Simulation summary

hydroxylated monoclinic ZrO₂(1̄11) surface (4.5 bridging OH/nm²), surface Zr atom (bonded to 6 O, and to F of the adsorbate; 1.6 Å below the adsorbate-free surface's top heavy atom; one of 2 alike) beside intact adsorbed HfF4, at a coverage of 0.75/nm²; HSE06 ΔSCF on r2SCAN+rVV10 geometries (remark: its lab check passed, but had no case like this; a bond of the surface opens; less sure for a transition metal in a compound); core-level Zr 3d5/2 binding-energy shift (relative to the substrate's own line) 0.10 eV